Calculated properties

rhombohedral Si₇C₆Ge (R3m), under 4 GPa pressure by DFT (LDA) (remark: doubtful: the k-mesh, or the interpolation on it, may be too coarse) -> DOS near EF (about ±0.4 eV) 0.131 states/eV per atom
cubic Fe₃O₄ (Fd-3m), under 8 GPa pressure by DFT-PBE -> DOS near EF (about ±0.4 eV) 0.438 states/eV per atom, spin polarization P close to the Fermi level -75.21 %, largest atomic spin magnetic moment 3.461 μ_B; vs lab value: Fe3O4 (Fd-3m) at ambient pressure: ordered moment 3.82 μB (single crystal, for Fe, 298 K, A (tetrahedral) site, 1.2% Ti, room temperature uncertain)
hexagonal Rh₅B₄ (P6₃/mmc) by DFT-PBEsol (remark: doubtful) -> DOS near EF (about ±0.4 eV) 0.324 states/eV per atom
orthorhombic RhCo (Imma) by DFT-PBE -> DOS near EF (about ±0.4 eV) 1.475 states/eV per atom, spin polarization P close to the Fermi level -24.53 %, largest atomic spin magnetic moment 1.806 μ_B, ΔE relative to the R-3m configuration 2.891 meV/atom
tetragonal TiN (I4/mmm), under 10 GPa pressure by DFT-r2SCAN -> DOS near EF (about ±0.4 eV) 0.374 states/eV per atom
gamma-Ni, alternating spin-up and spin-down (001) planes by DFT-PBEsol (remark: doubtful) -> DOS near EF (about ±0.4 eV) 2.107 states/eV per atom
CrMoN2 (Pnnm) by DFT (LDA) (remark: doubtful: the cells may differ in a second way, such as a distortion that only some of them made, so their differences needn't come from the stated change) -> DOS near EF (about ±0.4 eV) 0.587 states/eV per atom, ΔE relative to the Cc configuration 1.467 meV/atom
hexagonal Ni₈In₃Bi (P-6m2) by DFT-r2SCAN -> DOS near EF (about ±0.4 eV) 0.670 states/eV per atom